compound & symmetry & theory & mass density [g/cc] & energy relative to competing phases [meV/atom] & energy of cohesion [eV/atom] & electronic density of states at the Fermi level N(EF) [per eV per atom] & expt. \\
\hline
B1 cadmium telluride & - & r2SCAN+rVV10 & 7.22 & 119 & 2.31 & 0.42 & CdTe (F-43m): density 5.85 g/cm³ (polycrystal, hot-pressed), cohesive energy 2.2 eV per atom \\
CaPt2AuB & P4mm & r²SCAN & 13.06 & 21 & 5.31 & 0.14 & - \\